DFT results

[DFT (r2SCAN)] AcAl2 [P63/mmc]: enthalpy of formation = -0.4 eV atom⁻¹
[r2SCAN+rVV10] TlYSe₂ [R3m]: calculated density = 6.52 g/cm3, energy relative to the most stable decomposition products = 20 meV atom⁻¹, cohesive energy = 4.61 eV atom⁻¹; vs measured: TlYSe2 (monoclinic): density 6.34 g/cm³ (X-ray)
[r2SCAN+rVV10] Cs2Ag3BH4 [R3m]: V/N = 23 Å³/atom
[hybrid DFT (HSE06)] LiTl₂InF₆ [Fm-3m]: computed energy gap = 5.3 eV
[DFT (r2SCAN)] Ca4Ir7As6 [Im-3m]: calculated density = 11.19 g/cm3, cohesive energy = 5.18 eV atom⁻¹, N(E_F) = 0.45 per eV per atom
[DFT (LDA)] Os₂Rh [P6₃/mmc]: TDDFT absorption depth at 30.4 nm = 17.1 nm, TDDFT absorption depth at 58.4 nm = 3.6 nm, reflectivity at 30.4 nm (TDDFT) = 1.59 %, reflectivity at 58.4 nm (TDDFT) = 35.5 %
[BEEF-vdW] ScAuGe [P-6m2]: magnetic moment = 0.0 μB per atom
[anisotropic Eliashberg theory in PBEsol] HfBi₂ [I4/mcm]: T_c (aniso. Eliashberg) = 0.0 K
[DD-r2SCANH] LiC₂O₂ [I-4]: computed energy gap = 5.2 eV
[DFT (r2SCAN)] Th₃Pt₃Sb₄ [I-43d]: enthalpy of formation = -1.3 eV atom⁻¹
[rev-vdW-DF2] SbAs₄ [R-3m]: V/N = 22 Å³/atom
[DFT (PBEsol)] TaVP [Pnma]: enthalpy of formation = -0.9 eV atom⁻¹